Crystal; Space group; Case; Method; Remark; Result
3C-SiC; F-43m; Cd on C's site, charge +1, 3 unpaired electrons, no free-carrier scattering, 1e20 defects/cm³; r2SCAN + T-matrix and Boltzmann transport; "this method missed its lab check on dopants that give free carriers; the defect's scattering is probably a little low; leaves out scattering by the defect's spin or reorientation; may not be converged in the phonon mesh"; "kL (T = 300 K, boundary scattering length 20 nm) 28.6 W/(m K); kL (T = 300 K, boundary scattering length 100 nm) 61.8 W/(m K); kL (T = 300 K, boundary scattering length 1000 nm) 102 W/(m K)"
amorphous In-Ga-O with In:Ga = 3:1; -; "O atom (bonded to 2 In and 1 Ga; to 3 In and 1 Ga without the defect; 2.02 Å from the defect) at interstitial H (charge -1; as a hydroxyl; nearest metals In at 2.5 Å, In at 2.7 Å, In at 2.7 Å, In at 2.7 Å and In at 2.8 Å)"; LAK on r2SCAN geometries; "such values missed their lab check; a learned potential made the glass; it may ionize in a larger cell; metals trap two of the electrons, and in HSE06 such forms are almost never as stable as charge +1"; electric quadrupole coupling constant C_Q of the O-17 nucleus 3.79 MHz
clean Si(100)-p(2×2) with buckled dimers; -; "B atom (in B2H6; bonded to 3 H, and to Si of the surface) of reacted B2H6 (rearranged), surface coverage 0.85 nm⁻²"; r2SCAN ΔSCF on r2SCAN+rVV10 geometries; "not checked against measurements; other products may be lower"; "B 1s XPS chemical shift referenced to the B atom bonded to B and 4 H in the free B2H6 molecule -3.43 eV; B 1s chemical shift in the initial-state approximation, referenced to boron bonded to 4 H and one B in the free B2H6 molecule -0.66 eV; B 1s BE shift due to final-state effects (ref. B bound to 4 H and B in B2H6 vapour) -2.77 eV"
an adlayer of CN on Al-terminated θ-CuAl2(001); -; 1.46 nm² cell; RPBE//rev-vdW-DF2; "not checked against measurements; the surface itself rearranges; may be far too high, as forms that rebuild the surface were set aside"; mean formation energy per adsorbate at 9.6 per nm², referenced to CH4(g), NH3(g) and H2(g) 3.00 eV
the gas-phase ion-pair formation e⁻ + SbCl3(NH3) → SbCl2(NH3)⁺ + Cl⁻ + e⁻; -; -; PBE0-D3(BJ)//ωB97X-D3(BJ); not checked against measurements; Eth (thermochemical, 0 K) 6.43 eV
amorphous mixed oxide of indium, gallium and zinc in the atomic proportions 1:1:2; -; "O atom (bonded to 2 Ga and 2 Zn; 3.50 Å from the defect) at interstitial H (charge -1; as a hydroxyl; nearest metals Zn at 2.5 Å, Zn at 2.6 Å, Ga at 2.9 Å, In at 3.4 Å and Ga at 3.5 Å)"; r²SCAN; "not checked against measurements; a learned potential made the glass; metals trap two of the electrons, and in HSE06 such forms are almost never as stable as charge +1; without the cell's charged background, about 0.2 eV higher per unit of positive charge; with the core hole its sign may differ"; "initial-state chemical shift of the O 1s binding energy from its mean in the defect-free film 1.14 eV; change in the atom's initial-state O 1s binding energy on introducing the defect -0.10 eV"
amorphous mixed oxide of indium, gallium and zinc in the atomic proportions 4:2:3; -; Zn atom (bonded to 4 O at 1.91 to 2.05 Å), non-defective cell, melt-quench realization 1; r²SCAN; "such values missed their lab check; a learned potential made the glass"; "QCC C_Q for Zn-67 -13.0 MHz; EFG asymmetry parameter η 0.41"
amorphous mixed oxide of indium, gallium and zinc in the atomic proportions 1:3:2; -; "O atom (bonded to 2 In and 1 Ga; 2.77 Å from the defect) at an O vacancy holding one H (charge +1; as H on metal; the missing O was bonded to 2 In, 1 Ga and 1 Zn; nearest metals Ga at 1.7 Å, In at 2.1 Å, In at 2.6 Å, Zn at 2.6 Å and Ga at 3.7 Å)"; r²SCAN; "such values missed their lab check; a learned potential made the glass"; "electric quadrupole coupling constant C_Q of the O-17 nucleus 3.54 MHz; EFG asymmetry parameter η 0.71"
polar-face SiO2/4H-SiC structure with one C atom near the interface replaced by Si; -; SiO2 on silicon-face (0001) 4H-SiC, site in the SiC 6.4 Å away from interface 1, with 4 nearest-neighbour Si; HSE06; "one site in one model; one charge is only metastable; this method missed its lab check"; "position of the +2/+1 charge transition level relative to the valence-band maximum of 4H-SiC -0.26 eV; +2/+1 ionization level below the CBM of 4H-SiC 3.39 eV; thermodynamic charge-state transition energy (+2/+1) measured from the valence band top of amorphous SiO2 1.82 eV; (+2/+1) charge transition level below the CBM of amorphous SiO2 5.65 eV"
model SiOCH: methylated a-SiO2, 2.8 Si-CH3 nm⁻², 1.4 OH nm⁻²; -; "reaction O-H* + HfCl4 → O-HfCl3* + HCl at a full inhibitor layer of bis(dimethylamino)dimethylsilane (bound by SiMe2(NMe2)2 + H* → SiC4H12N* + C2H7N; 0.7 per nm²), 1.45 nm² supercell, gas pressure 10 Pa"; transition-state theory on HSE06-D3(BJ)//r2SCAN+rVV10; "not checked against measurements; one patch of a glass that a learned potential made; the slab may have a lower form; with estimated vibrations"; "log10(r_net / s⁻¹) per site at 150 °C, competing reactions neglected -0.7; log10(r_net / s⁻¹) per site at 250 °C, competing reactions neglected -0.6; log10(r_net / s⁻¹) per site at 350 °C, competing reactions neglected -0.5"
gaseous Al(SMe); -; name: (methanethiolato)aluminium; ωB97M-V//ωB97X-D3(BJ); not checked against measurements; adiabatic electron affinity EA_ad 0.20 eV
2H-MoSe2; -; Zr-for-Mo substitution; r2SCAN+rVV10; this charge state isn't settled; zirconium Bader net charge at a total defect charge of 0 1.78 e
elementary step Mo(C6H6)2* + * → Mo(C6H6)* + C6H6* on tetragonal MoSi2(112) with Si termination; -; -; RPBE//rev-vdW-DF2; this method puts whole depositions too far uphill; reaction energy with each species adsorbed separately -2.70 eV
1212-type CaCu2O7Sr2Tl; -; r2SCAN-relaxed structure; r²SCAN; -; Fermi velocity averaged over the Fermi surface 4.88 ×10⁵ m/s
(SH)_Se in free-standing monolayer InSe; -; -; r2SCAN+rVV10; such values missed their lab check; "trap level Et − Ev (+/-) 1.40 eV; trap depth Ec − Et (+/-) 0.67 eV; position of the +1/-1 defect transition level relative to E_vac -4.87 eV"
a free-standing (111) film of 5 cation layers cut from polar orthorhombic (Pca21) ZrO2; -; polar axis c, with 1 × (3 O replaced by 2 N) on each face per 46 Å² cell; r2SCAN+rVV10; "not checked against measurements; it may have no barrier to the lower form; only metastable"; "polar displacement at the film center normalized to the bulk value (along the bulk polar direction) 43 %; absolute in-plane polar displacement of the cations with respect to the anions at mid-film 0.138 angstrom; polar cation shift u⊥ w.r.t. anions (film center, toward the + face) 0.036 angstrom"